Calculated properties

1. KCdCO3F (#187): r2SCAN static dielectric constant κ 10
2. Li4AsH (I41/a), -1.5% uniaxial strain along [001]: r2SCAN+D3(BJ)-ATM static dielectric constant κ 18
3. Ba2TiSnO6 (barium titanium tin oxide) (#225), +1.6% biaxial strain in the (001) plane, other dimensions held: PBEsol static dielectric constant κ 40
4. Ga2S2Te (#109): PBEsol static dielectric constant κ 10
5. anhydrite II (calcium sulfate), -4.5% biaxial strain in the (010) plane: PBEsol static dielectric constant κ 7 [observed: unstrained CaSO4 (Cmcm): static permittivity = 5.6]
6. β-germanium nitride (#176), +1% biaxial strain in the (0001) plane: PBE static dielectric constant κ 10 [observed: Ge3N4 (amorphous): static permittivity = 8 (film, vapor deposited, average over growth temperatures)]
7. indium monosulfide (#160): PBE+D3(BJ) (remark: doubtful) static dielectric constant κ 10
8. lithium fluoride, +0.5% uniaxial strain along [001]: PBE static dielectric constant κ 10 [observed: unstrained LiF (Fm-3m): static permittivity = 9 (298 K, dc)]
9. Mg2ZnO3 (magnesium zinc oxide) (#71): PBE static dielectric constant κ 15
10. ordered Cd0.5Zn0.5Se (#160): PBEsol (remark: doubtful) static dielectric constant κ 11
11. TiGeO4 (#65): PBEsol (remark: doubtful) static dielectric constant κ 65
12. aluminum telluride (#146): PBEsol (remark: doubtful) static dielectric constant κ 13